First-principles data

monoclinic TaVO5 (P21/m) ([100]–[010] shear strain: +2.25%) was studied in AM05 (remark: doubtful), where its mean electron mass equals 3.59 m_e.
monoclinic Ge4S2SeTe (Pm) ((001)-plane biaxial strain: -1%) was studied in GLLB-SC (remark: doubtful), where its mean electron mass equals 0.40 m_e.